DFT results

Calculations on HfZrTiNi3PdAs4 (Pm) with DFT-r2SCAN yield a resistivity times mean free path along worst axis of 203 ×10⁻¹⁶ Ω m². Calculations on hexagonal Ni6BAs2 (P-62m) with DFT-r2SCAN yield an energy of formation of -0.3 eV/atom. With r2SCAN+rVV10 shifted to the HSE06 gap, we obtain for trigonal LiPuSnCl6 (P-31c) a refractive index at long wavelengths of 1.85, an electronic permittivity of 3.41, a refractive index at 589 nm of 1.88, a birefringence at long wavelengths of 0.022, a birefringence at 589 nm of 0.022 and a Abbe number of 31. Calculations on monoclinic Sr2Fe2Ge2C (C2/m) with DFT-r2SCAN yield a mean Bader basin volume (Sr) of 18.9 Å³, a mean Bader basin volume (Fe) of 14.8 Å³, a mean Bader basin volume (Ge) of 27.4 Å³ and a mean Bader basin volume (C) of 16.0 Å³. With r2SCAN+rVV10, we obtain for monoclinic SnI2 (tin(II) iodide) (C2/m) a mean Bader basin volume (Sn) of 25.8 Å³ and a mean Bader basin volume (I) of 44.7 Å³. Calculations on La2Pd4AgZn3 (P-4m2) with DFT-r2SCAN yield an interband ε2 (3 eV) of 10 and an interband ε2 (5 eV) of 4.5. Calculations on rhombohedral Y3CF3 (R-3) with DFT-r2SCAN yield a nearest neighbours (Y–F) of 2.35 Å and a nearest neighbours (Y–C) of 2.48 Å. With DFT-r2SCAN, we obtain for K3Nd2ErO6 (C2/m) a nearest neighbours (Er–O) of 2.29 Å, a nearest neighbours (Nd–O) of 2.41 Å and a nearest neighbours (K–O) of 2.77 Å. Calculations on tetragonal Ag2CdSiS4 (I-42m) with r2SCAN shifted to the HSE06 gap yield a refractive index at long wavelengths of 2.37, an electronic permittivity of 5.61, a refractive index at 589 nm of 2.52, a birefringence at long wavelengths of 0.041, a birefringence at 589 nm of 0.021 and an onset of direct absorption at 1 per μm of 2.31 eV. Calculations on monoclinic Tl2BiPuS4 (P2/m) with r2SCAN+rVV10 yield an electrons per atom (filled shells, Pu 6d) of 2.0, an electrons per atom (filled shells, Pu 5f) of 5.3, a band centre from the valence band top (filled shells, Pu 5f) of -0.51 eV, an electrons per atom (filled shells, S 3p) of 4.6 and a band centre from the valence band top (filled shells, S 3p) of -2.84 eV. Calculations on hexagonal Laves phase YOs2 with DFT-r2SCAN yield a nearest neighbours (Os–Os) of 2.57 Å and a nearest neighbours (Y–Os) of 3.10 Å. Calculations on C6H10N2Na2O10S2Zn (P21/c) with DFT-r2SCAN yield a r2SCAN gap without the coupling of 4.86 eV. Calculations on triclinic PbCuAsO4 (P-1) with DFT-r2SCAN yield a r2SCAN gap without the coupling of 2.22 eV. With r2SCAN+rVV10, we obtain for monoclinic Rb2PuSe3 (C2/m) a band centre from the valence band top (filled shells, Se 4p) of -1.36 eV. With DFT-r2SCAN, we obtain for orthorhombic BaAl3 (Pmma) a unscreened plasma energy of free electrons of 4.09 eV, a least unscreened plasma energy over polarisations of 2.45 eV, a lowest plasmon of 11.42 eV, a plasmonic quality −ε1/ε2 at 633 nm of 0.10, a sunlight absorbed by an opaque piece of 38 % and a daylight through a 10 nm film of 18 %. Calculations on monoclinic Rb3VO(CO3)(O2)2 (Cm) with DFT-r2SCAN yield an elastic constant (C46) of -0.6 GPa.